Calculated properties

When a H_{N} center in beta-silicon nitride (2c site, 3-fold coordinated by silicon, average site–Si distance 1.73 Å) is calculated with HSE06, the highest stable defect charge state is 2 e and the minimum stable charge state is -2 e.
When an As_{Si} center in 3C-silicon carbide (F-43m) (q = +1, defect density 1×10²⁰ cm⁻³, RTA at 300 K, without phonon-carrier scattering) is calculated with PBEsol (partly with r2SCAN force constants) + T-matrix and Boltzmann transport (remark: the same calculation in r2SCAN missed its lab check on dopants that give free carriers; the defect's scattering is probably a little low; may not be converged in the phonon mesh), the frequency at which the cumulative κL reaches 50% of its total is 3.3 THz and the cutoff phonon mean free path for 50% accumulation of κ_lat is 790 nm.
When a N_{i} center in alpha-quartz silicon dioxide (P3221) (energetically preferred configuration in each charge state) is calculated with r2SCAN (remark: the supercell may bias an open shell's anisotropy; not checked against measurements), the lowest eigenvalue of the elastic dipole tensor in charge state 0 (positive for lattice expansion) is 0.4 eV, the intermediate principal elastic dipole component, charge 0 (sign convention: positive = expansive) is 3.5 eV and the largest principal value of the elastic dipole tensor in charge state 0 (positive for lattice expansion) is 4.6 eV.
When W_4 cluster on the clean Ti-terminated TiN(111) surface (most stable flat-lying geometry) is calculated with PBEsol (remark: includes a change of the slab's own moment; the slab's magnetism may be an artefact), the minimum W–W distance within the cluster is 2.45 Å, the nearest-neighbour distance to surface Ti is 2.57 Å, the cluster net charge from Bader analysis is -2.16 e, the cluster net spin magnetic moment from Hirshfeld analysis is 0.0 μB and the adhesion energy relative to the free cluster frozen in its supported geometry (positive = bound) is 14.80 eV.
When a C atom (bonded to H, O and C, and to 2 W of the surface) of intact adsorbed MeCHO on bare W(110) surface (surface coverage 0.88 nm⁻²) is calculated with r2SCAN ΔSCF on r2SCAN+rVV10 geometries (remark: its lab check passed, but had no case like this), the carbon 1s electron binding energy below the Fermi level after calibration against a single experimental peak is 285.69 eV.
When V_O defect in amorphous In-Zn oxide, In/Zn = 1/5 (150-atom model no. 1) is calculated with DD-PBE0 + transition-state theory with r2SCAN prefactors (remark: a learned potential made the glass; not checked against measurements; corrected for the glass's own relaxation), the activation energy of diffusion for the defect in the +2 charge state, 100–400 °C is 1.17 eV and the Arrhenius pre-exponential of the diffusivity as log10(D0 in cm²/s), q = +2, T = 100–400 °C is -0.6.
When an isolated system of one neutral sulfur atom and one neutral rubidium atom (lowest-energy electronic solution found, classical scattering integral over the repulsive part of the pair potential, energy as ECM) is calculated with scalar-relativistic MP2 (remark: not checked against measurements), the diffusion cross section at 100 eV is 4.08 Å², the diffusion cross section at 300 eV is 2.39 Å², the diffusion cross section at 1000 eV is 1.13 Å² and the diffusion cross section at 3000 eV is 0.535 Å².
When the reaction Ge2H6(g) → GeH3* + GeH3* (dissociative adsorption) at the two atoms of one dimer (bare Si and bare Si) on otherwise Br-covered Si(001)-2×1 (2.36 nm² cell) is calculated with r2SCAN+rVV10 (remark: this method missed its lab check on barriers; a lower path may exist), the activation barrier relative to the adsorbed state is 0.65 eV, the relative energy of the transition state (zero = separated reactants) is -0.09 eV, the activation energy of the reverse reaction is 2.42 eV and the max(Ej − Ei) over all states i and later states j of the reaction path is 0.65 eV.
We ran PBEsol on H diffusion in bulk hcp Ru (remark: the same calculation in r2SCAN missed its lab check) and found that its migration barrier of the interstitial H is 0.58 eV.
When the reaction 2 As (top layer) → As2(g) + a dimer vacancy (desorption of a group V dimer) at the two atoms of one dimer (bare As and bare As) on otherwise bare Si(001)-2×1 surface with a full top layer of As atoms (2.36 nm² supercell) is calculated with rev-vdW-DF2//r2SCAN+rVV10 (remark: not checked against measurements; for the first to leave a perfect terrace; its electronic state is in doubt), the E_rxn to fully separated products is 6.16 eV.
When the reaction Al-O + H2O → Al-OH + H-O of one molecule with one Al-O bond in amorphous Al3O3N (at one 1.74 Å bond picked for a low transition state, with the attacked Al bonded to 3 O and 1 N, and the leaving O to 3 Al at angles of 117° and 126° to the bond, before the molecule comes) is calculated with r2SCAN+rVV10 (remark: a learned potential made the glass), the Bader charge on Al at the site of attack is 2.47 e and the net Bader charge on the departing O is -1.66 e.
We ran RPBE//rev-vdW-DF2 on carbon adatom layer on the aluminum-terminated (001) surface of θ-CuAl2 (supercell area of 1.46 nm²) (remark: not checked against measurements; the surface itself rearranges; lies above a mixture of thinner and denser layers in rev-vdW-DF2) and found that its integral formation energy per adsorbate at 5.5 nm⁻², CH4(g)/H2(g) references is 2.28 eV.
When a free-standing (100) film of 6 cation layers cut from polar orthorhombic (Pca21) Hf0.5Zr0.5O2 (polar axis c, Hf and Zr in alternate planes, with 2 × (O replaced by NH) on each face per 26 Å² cell) is calculated with one-shot HSE06 on r2SCAN+rVV10 orbitals and geometries (remark: not checked against measurements; sensitive to the arrangement of H; the k-mesh can miss a band edge), the IP of the P+ surface is 5.87 eV, the IP (P⁻ surface) is 6.04 eV, the P+ surface electron affinity is 1.70 eV, the P− surface electron affinity is 1.87 eV and the computed bandgap energy (counting any surface states) is 4.17 eV.
When an In atom (bonded to 6 O at 2.06 to 2.36 Å) in reduced-density amorphous InGaZnO4 (ρ = 4.75 g cm⁻³) (pristine, quenched model 3) is calculated with HSE06 on r2SCAN geometries (remark: such values missed their lab check, which had only other elements; a learned potential made the glass), the ¹¹⁵In nuclear quadrupole coupling constant (C_Q) is -213 MHz.
We ran scalar-relativistic LDA on an isolated system of one neutral sodium atom and one neutral cesium atom (lowest-energy electronic solution found, classical scattering integral over the repulsive part of the pair potential, energy as ECM) (remark: not checked against measurements) and found that its diffusion cross section at 100 eV is 3.91 Å², its diffusion cross section at 300 eV is 2.25 Å² and its diffusion cross section at 1000 eV is 1.13 Å².
We ran scalar-relativistic MP2 on an isolated pair of neutral Li and Be atoms (lowest electronic state found, head-on collision, by centre-of-mass energy) (remark: not checked against measurements) and found that its closest-approach distance at 1 eV is 1.797 Å, its closest-approach distance at 3 eV is 1.448 Å, its closest-approach distance at 10 eV is 0.949 Å, its closest-approach distance at 30 eV is 0.626 Å, its closest-approach distance at 100 eV is 0.3986 Å and its closest-approach distance at 300 eV is 0.2316 Å.